Cu$_{3}$La$_{2}$PdZn$_{4}$ [P$\bar{4}$m2], Co replacing Cu (5-fold site), 1 in 12 / PBEsol / density of states within about 0.4 eV of the Fermi level 0.653 states/eV per atom
(110)-oriented CsFI surface [I4/mmm], 12.3 Å film / HSE06 / mean distance to the nearest neighbour 2.721 Å / distance between the film's outermost nuclei 9.867 Å / shortest distance between two atoms 2.614 Å
strontium metasilicate (SrSiO$_{3}$) [Pna2$_{1}$], Sb replacing Si, 1 in 8 / TM (remark: doubtful: it includes the strain energy of another functional's geometry) / substitution energy 5.99 eV
Al$_{2}$CoNi$_{2}$Pt [P4mm], Ru replacing Co, 1 in 4 / r2SCAN / density of states within about 0.4 eV of the Fermi level 0.653 states/eV per atom / spin polarisation near the Fermi level -19.19 % / largest spin moment on one atom 1.785 μB
(110)-oriented IrRhSiZn surface [F$\bar{4}$3m], 10.4 Å film / r²SCAN+D3(BJ)+SOC / density of states within about 0.2 eV of the Fermi level 0.365 states/eV per atom
(11$\bar{2}$0)-oriented LiLuTe$_{2}$ surface [P$\bar{3}$m1], 8.4 Å film / HSEsol / computed smallest direct gap 2.460 eV
Tl2SnTe5 [Fmmm], Sb substituting for Te (4-fold site), 1 in 20 / PBEsol / substitution energy 0.15 eV
Zr4NiSn [P4/mcc], Sb substituting for Sn, 1 in 4 / mBEEF (remark: doubtful: it includes the strain energy of another functional's geometry) / substitution energy -0.55 eV